According to PET-OMat-S (machine-learned potential), Ta2NbVO10 (space group Pm) (remark: doubtful: the cell and its end members may not have kept one structure) has an energy of mixing ΔE_mix (reference states: TaNbO5 and TaVO5, both in space group P2/m) of 16.88 meV atom⁻¹.